First-principles data

Al2WO6 [P-31m] by SCAN => direction-averaged hole mass mh (harmonic mean) 0.818 mₑ
AcAgOSe [P4/nmm] by PBEsol => direction-averaged hole mass mh (harmonic mean) 0.354 mₑ, arithmetic mean of the Voigt and Reuss shear moduli 36.14 GPa, VRH Young's modulus 93.11 GPa, elastic tensor component C11 145.9 GPa, elastic tensor component C12 49.47 GPa
AgAu3Br3I [Cm] by mBEEF (remark: doubtful) => direction-averaged hole mass mh (harmonic mean) 2.436 mₑ
MgSiO3 [R32] by PBEsol (remark: doubtful) => direction-averaged hole mass mh (harmonic mean) 2.594 mₑ
ordered Ga0.75Al0.25P0.5Sb0.5 [Pmm2] by r2SCAN => direction-averaged hole mass mh (harmonic mean) 0.163 mₑ
CsLiSnBr4Cl2 [C2] by PBEsol+D3(BJ) (remark: doubtful) => direction-averaged hole mass mh (harmonic mean) 3.091 mₑ
KBeP [P6_3/mmc] by LMBJ => direction-averaged hole mass mh (harmonic mean) 0.518 mₑ
SrGa2B2O7 [R32] by EV93 (remark: doubtful) => direction-averaged hole mass mh (harmonic mean) 8.292 mₑ
K5LiO2Po [P4/mmm] by LMBJ (remark: doubtful) => direction-averaged hole mass mh (harmonic mean) 3.140 mₑ
Cu2HgSiSeS3 [Cm] by HSE06 => direction-averaged hole mass mh (harmonic mean) 0.424 mₑ, mixing energy relative to Cu2HgSiS4 and Cu2HgSiSe4 in the I-42m structure 3.897 meV/atom
CsRbLi4Bi2 [Pmm2] by mBJ (remark: doubtful) => direction-averaged hole mass mh (harmonic mean) 0.398 mₑ
ordered Na0.5Li0.5AlSe2 [I-4] by r2SCAN (remark: doubtful) => direction-averaged hole mass mh (harmonic mean) 0.674 mₑ
Bi2OTe2 [C2/m] by HLE16 (remark: doubtful) => direction-averaged hole mass mh (harmonic mean) 0.760 mₑ
K2PtSb2 [Cmcm] by r2SCAN+SOC (remark: doubtful) => direction-averaged hole mass mh (harmonic mean) 1.195 mₑ
BeZn2CdSeTe3 [Pm] by AM05+U => direction-averaged hole mass mh (harmonic mean) 0.261 mₑ, mixing energy relative to BeZn3SeTe3 and BeCd3SeTe3 in the Amm2 structure 14.50 meV/atom
NaCdClBr2 [P2_1/m] by r2SCAN (remark: doubtful) => direction-averaged hole mass mh (harmonic mean) 1.100 mₑ
Ag3AuS2 [R32] by r2SCAN => direction-averaged hole mass mh (harmonic mean) 0.888 mₑ
Cs3Au2I [Immm] by PBEsol (remark: doubtful) => direction-averaged hole mass mh (harmonic mean) 0.991 mₑ
Cd2Hg2SSe3 [P3m1] by mTASK => direction-averaged hole mass mh (harmonic mean) 0.210 mₑ
Cu2SnCl6 [R-3] by r2SCAN+D3(BJ) (remark: doubtful) => direction-averaged hole mass mh (harmonic mean) 4.186 mₑ
RbSnInBr6 [P312] by r2SCAN (remark: doubtful) => direction-averaged hole mass mh (harmonic mean) 6.074 mₑ
TiSn3S3Se5 [P3m1] by r2SCAN+D3(BJ) => direction-averaged hole mass mh (harmonic mean) 0.278 mₑ, arithmetic mean of the Voigt and Reuss shear moduli 21.71 GPa, VRH Young's modulus 53.87 GPa, elastic tensor component C11 124.0 GPa, elastic tensor component C12 31.59 GPa
AgCuAl2S2Te2 [C2] by r2SCAN => direction-averaged hole mass mh (harmonic mean) 0.765 mₑ
ordered Mg0.5Cd0.5Se0.25Te0.75 [Fmm2] by r2SCAN => direction-averaged hole mass mh (harmonic mean) 0.401 mₑ